DFT results

When C6H20N2O9Pt (P-1) is calculated with r²SCAN+rVV10, the SOC-corrected cohesive energy is 4.18 eV per atom.
We ran r2SCAN meta-GGA on Na3Y3PtO8 (R-3m) and found that its SOC-corrected cohesive energy is 5.46 eV per atom.
When K3IrO5 (P3121) is calculated with r2SCAN meta-GGA, the SOC-corrected cohesive energy is 3.90 eV per atom.
When HfNF (R-3m) is calculated with r2SCAN meta-GGA, the SOC-corrected cohesive energy is 6.69 eV per atom.
We ran r²SCAN+rVV10 on radon tetrafluoride (P21/c) and found that its SOC-corrected cohesive energy is 1.90 eV per atom.
We ran r2SCAN meta-GGA on tantalum pentoxide (Cm) and found that its SOC-corrected cohesive energy is 7.21 eV per atom. In the lab, Ta2O5 (rhombic) shows a cohesive energy of 7.1745 eV per atom (0 K).
We ran r2SCAN meta-GGA on RbIrO4 (C2/c) and found that its SOC-corrected cohesive energy is 4.08 eV per atom.